DFT results

We ran DFT (r2SCAN) on a complex of the fluorine interstitial and a sulfur substitutional in diamond cubic silicon (charge +1, C1 symmetry, atom: the defect's S, with 3 Si and 1 F as neighbours) and found that its on-site force constant along the stiffest axis (all other atoms fixed) is 10.5 eV/Å², its on-site force constant along the intermediate principal axis (all other atoms fixed) is 10.0 eV/Å² and its on-site force constant along the softest direction (all other atoms fixed) is 7.92 eV/Å².

We ran DFT (r2SCAN) on a free-standing 0.37 nm thick (101) film of Mo2N (space group I41/amd) (6 atomic layers, both faces Mo-terminated and cut 0.94 Å above the next Mo/N layer) (remark: magnetic here, unlike the bulk, perhaps spuriously) and found that its maximum atomic magnetic moment is 0.38 μ_B, its minimum atomic magnetic moment m_min (negative when opposite to the largest moment) is 0.00 μ_B and its net magnetic moment per 6-atom cell (sum of atomic moments) is 1.14 μ_B.

We ran DFT (r2SCAN) on Ta at the Σ19 (116)[1-10] symmetric tilt grain boundary in bcc Mo (substituting for Mo, 1.63 solute atoms per nm²) and found that its minimum Ta–Mo separation is 2.64 Å, its net Bader charge of the Ta solute atom is 0.76 e and its additional expansion perpendicular to the boundary plane vs. the clean boundary is -0.01 Å.

We ran HSE06 (relaxed in HSE06) + transition-state theory with r2SCAN prefactors on H interstitial in amorphous In-Ga-Zn-O (In:Ga:Zn = 1:2:1) (sample #5, 171 atoms) (remark: a learned potential made the glass; the activation energy is too high, to judge by measurements; the highest saddle's energy is only estimated) and found that its log₁₀ D_q (cm² s⁻¹), q = +1, at 100 °C is -16.7, its log₁₀ D_q (cm² s⁻¹), q = +1, at 200 °C is -13.5, its log₁₀ D_q (cm² s⁻¹), q = +1, at 300 °C is -11.5 and its log₁₀ D_q (cm² s⁻¹), q = +1, at 400 °C is -10.0.

When the reaction SiH2I2* → SiHI2* + H* on Si-terminated NbSi2(10-12) is calculated with harmonic transition-state theory on RPBE//rev-vdW-DF2 (remark: it probably has a faster way to split; no saddle, as the path falls straight to the products; further bonds break past the saddle), the log10 of the reverse rate constant in s⁻¹ at 300 °C, per site at unit coverages is 9.7 and the common logarithm of the reaction probability per molecule striking the surface from the gas at 300 °C is -2.4.

When a slab model of the monoclinic HfO₂ (001) surface (P21/c, free-standing, 6 cation layers) (surface loading of 4 H₂O for every 26 Å² of each face) is calculated with r2SCAN+rVV10 (remark: not checked against measurements), the out-of-plane distance between metal-ion layers 1 and 2, numbered from each free surface and averaged over the two is 2.610 Å, the out-of-plane distance between metal-ion layers 2 and 3, numbered from each free surface and averaged over the two is 2.589 Å and the out-of-plane distance between metal-ion layers 3 and 4, numbered from each free surface and averaged over the two is 2.593 Å.

We ran LAK on r2SCAN geometries on an O atom (bonded to 1 In, 1 Ga and 1 Zn; 3.86 Å from the defect) at interstitial H (charge -1; as H on metal; nearest metals Zn at 1.7 Å, In at 1.9 Å, Zn at 3.0 Å, Ga at 3.3 Å and Ga at 3.5 Å) in reduced-density amorphous InGaZnO₄ (ρ = 5.53 g cm⁻³) (remark: such values missed their lab check; a learned potential made the glass; usually not the lowest form at this charge) and found that its ¹⁷O quadrupole coupling constant (C_Q) is 4.71 MHz.

We ran r2SCAN+rVV10 on Li-doped monoclinic ZrO₂ (P21/c) with Li on 6.25% of cation sites and charge-compensating vacancies on 4.69% of O sites (zero pressure, one Zr₃₀Li₂O₆₁ SQS) and found that its effective coordination of Li atoms is 4.8, its average bond distance of Li to its bonded neighbors is 2.091 Å, its effective coordination of Zr atoms is 6.5, its average bond distance of Zr to its bonded neighbors is 2.130 Å, its effective coordination of O atoms is 3.4 and its average bond distance of O to its bonded neighbors is 2.131 Å.